DFT results

According to derived from the RPA on the spins' coupling (on r2SCAN+U's orbitals), orthorhombic Fe(AsF6)2F (Pnma, no. 62) has a RPA stabilization energy of the lowest antiferro- or ferrimagnetic order over FM of 28 meV per magnetic atom.
According to r2SCAN, Ti2FeRh4AlB2 (P4/mbm) (remark: the magnetic order is undecided) has a net spin moment of 0.03 Bohr magnetons per atom.
According to HSE06, trigonal MoCuGeP3 (P3m1, no. 156) has a theoretical bandgap of 0.00 eV.
According to r2SCAN+rVV10, monoclinic AuInMoS4 (P2_1/c, no. 14) has a net spin moment of 0.00 Bohr magnetons per atom.
At the r2SCAN+rVV10 level, monoclinic ZrVSbO7 (Cc, no. 9) shows a net spin moment of 0.00 Bohr magnetons per atom.
At the r2SCAN level, tetragonal BeWO4 (I4_1/amd, no. 141) shows a K_0 of 284 GPa.
At the r2SCAN level, triclinic Nb2SiO5 (P-1, no. 2) shows a theoretical direct gap E_g^dir of 0.53 eV.
At the r2SCAN level, tetragonal Mn7OsIr2Ga2 (P-4m2, no. 115) shows an E_f of -0.36 eV atom⁻¹.
According to PBEsol+DMFT at 600 K with a fixed double counting, paramagnetic, tetragonal Ni2Pd2Cu (I4/mmm, no. 139) (double counting: fixed, bands: pbesol, kelvin: 600) has a charge gap of the paramagnetic DMFT solution of 0.0 eV, a DFT+DMFT mass enhancement factor of 2.17, a DMFT Sommerfeld coefficient per mole of formula units of 66.5 mJ/(mol K²), a max. long-lived local moment m_z (DMFT, PM phase) of 0.48 Bohr magnetons and a largest instantaneous local magnetic moment along one axis from DMFT of 1.06 Bohr magnetons.
At the r2SCAN level, orthorhombic Pb2Fe2O5 (Pbcn, no. 60) shows a K_0 of 12 GPa.
According to TASK, trigonal KNdAg6Sc3NbO12 (P312, no. 149) (remark: 4f levels left out) has a theoretical smallest vertical gap minus fundamental gap at the TASK level of 0.03 eV.
At the r2SCAN level, HfWO4 (Pmn21) shows a net spin moment of 0.00 Bohr magnetons per atom.
According to r2SCAN, monoclinic ThCuAsSe (P2_1/c, no. 14) has an energy above the convex hull of competing phases of 32 meV atom⁻¹.
According to r2SCAN, monoclinic VCu3P2 (P2_1, no. 4) has a theoretical bandgap of 0.00 eV.
At the r2SCAN, harmonic level, monoclinic Sc2Ti3N6 (C2/m, no. 12) shows a lowest Γ-point optical phonon frequency (r2SCAN, negative if imaginary) of -53 cm-1, a r2SCAN maximum zone-center phonon frequency without the nonanalytic correction of 705 cm-1, a softest cell-doubling zone-boundary phonon in r2SCAN (imaginary frequencies given as negative) of -93 cm-1, a frequency of the leading phonon instability in r²SCAN (negative, 0 if no mode is unstable) of -93 cm-1 and an upper limit of the r2SCAN phonon spectrum of 745 cm-1.
According to r2SCAN, cubic MgTi2Se4 (Fd-3m, no. 227) has a K_0 of 67 GPa.
At the PBEsol level, tetragonal V9Cr3Ni4 (P-42m, no. 111) shows a theoretical bandgap of 0.00 eV.
According to r2SCAN, AlVO4 (Cmcm) has a net spin moment of 0.00 Bohr magnetons per atom.
According to r2SCAN+rVV10, orthorhombic Mg3SbP (Ibca, no. 73) has a theoretical bandgap of 1.03 eV.
At the r2SCAN level, hexagonal MoRh8 (P-6m2, no. 187) shows an energy above the convex hull of competing phases of 28 meV atom⁻¹ and a Fermi-level density of states of 1.19 per eV per atom.
According to r2SCAN+DMFT at 600 K with a fixed double counting, orthorhombic LaMn2SiC (Cmcm, no. 63) (double counting: fixed, bands: r2scan, kelvin: 600) has a magnetic-ion contribution to the states at the poorer edge of the DMFT gap (0 if there is no gap or a wide band sets it) of 0.00 %.
At the r2SCAN+rVV10 level, rhombohedral GeSeS (R-3m, no. 166) shows a cell volume per atom of 21.7 Å³/atom.
According to r2SCAN, monoclinic In2NbO5 (Pc, no. 7) has a D_calc of 6.12 g cm⁻³ and an energy above the convex hull of competing phases of 39 meV atom⁻¹.
According to r2SCAN+U, Cu2FeAlO5 (P2/c) has a net spin moment of 0.00 Bohr magnetons per atom.